At the r2SCAN level, a (11$\bar{2}$1) slab of Ti$_{3}$NbAl$_{2}$ (P$\bar{3}$m1) shows a surface energy of 2.3 J/m².
According to r2SCAN+rVV10, byströmite (magnesium antimonate) has a density of 6.03 g/cm³, an energy above competing phases of -138 meV/atom and a cohesive energy of 4.75 eV/atom. As measured, it has a density of 5.7 g/cm³ (bystromite, natural mineral).
At the r2SCAN+rVV10 level, Pb$_{3}$Ti$_{2}$O$_{7}$ (I4/mmm) shows a net magnetic moment of 0.0 μB per atom.
At the r2SCAN+U level, tetragonal spinel zinc manganite shows a calculated least direct gap of 1.56 eV. As measured, it has a band gap of 1.7 eV (spinel, p-type).
According to HSE06 with spin-orbit coupling, ordered Ga$_{0.2}$Al$_{0.8}$Sb (Imm2) has an excess of the least direct gap over the band gap by HSE06 with spin-orbit coupling of 0.25 eV and a narrowing of HSE06's band gap by spin-orbit coupling of 0.23 eV.
According to r2SCAN, RbGd$_{2}$CuS$_{4}$ (Cmcm) has a bulk modulus of 56 GPa.
According to r2SCAN, a (11$\bar{2}$0) slab of Y$_{2}$Ge$_{3}$O$_{9}$ (P6$_{3}$/mcm) has a surface energy of 0.8 J/m².
At the r2SCAN level, Rb2Mo3O10 (C2/c) shows a calculated band gap of 3.8 eV.
According to the study of a defect in HSE06 (with r2SCAN's lattice and size correction), a substitutional Lu impurity at the Ca site in Ca$_{11}$Al$_{14}$O$_{32}$ (C2) has a defect's donor level by HSE06, below the conduction-band bottom of 0.26 eV and a defect's deepest level by HSE06, from the nearer band edge of 0.26 eV.
At the r2SCAN level, SrGe3 (I4/mmm) shows a shear modulus of 36 GPa and a Young's modulus of 87 GPa.
At the r2SCAN level, Sr$_{6}$In$_{2}$N (Fm$\bar{3}$m) shows a largest atomic moment of 0.31 μB, a magnetisation of 0.09 T and a size of the spin polarisation at Fermi level of 31 %.
According to PBEsol, LaZnC (C2/m) has a formation energy of -0.2 eV per atom.
According to r2SCAN+rVV10, AgCd$_{2}$InSe$_{4}$ (I$\bar{4}$2m) has a net magnetic moment of 0.0 μB per atom.
At the optB86b-vdW level, TlNbOI4 (C2) shows a formation energy of -1.0 eV per atom.
At the r2SCAN+U, scaled to measurement level, titanite-type CaAlTaO$_{5}$ shows an energy of Mn²⁺'s emission from r2SCAN+U of 2.04 eV.
According to r2SCAN, a (100) slab of InWO$_{4}$ (P$\bar{1}$) (remark: on (100), next to In) has an energy of H2's fragments side by side in r2SCAN of 0.99 eV.
At the RPBE level, a (010) slab of Mn$_{4}$FeGe (Cmmm) shows an adsorption energy of O by RPBE of -0.98 eV, an adsorption energy of C by RPBE of 1.05 eV and an adsorption energy of C less that of O by RPBE of 2.03 eV.
At the r2SCAN+rVV10, with faces that a learned potential relaxed and DFT didn't level, LaTiSb$_{3}$ (Pbcm) (face: (1 0 0)) shows a formation energy of a 5 nm particle, from slabs that a learned potential relaxed and DFT didn't of -0.665 eV per atom.
At the r2SCAN level, HoNbGe (P4/nmm) (remark: 4f moments left out) shows a largest atomic moment of 0.20 μB, a magnetisation of 0.13 T and a size of the spin polarisation at Fermi level of 32 %.
At the PBEsol level, the (017) surface of Ta2VB4 (Immm) shows a surface energy of 3.4 J/m².
At the RPBE level, a (130) slab of BaPd$_{5}$As$_{3}$ (Cmcm) shows an adsorption energy of H by RPBE of -0.48 eV, an adsorption energy of O by RPBE of 0.50 eV and an adsorption energy of H less that of O by RPBE of -0.98 eV.
At the r2SCAN level, a (201) slab of CaPd$_{4}$Sn$_{2}$ (P4$_{2}$/mnm) shows a surface energy of 1.1 J/m².
According to HSE06, Ba$_{3}$SiO (Pnma) has a net magnetic moment of 0.0 μB per atom.
At the r2SCAN+rVV10 level, the (101) surface of HfSnS3 (Pnma) shows a surface energy of 0.3 J/m².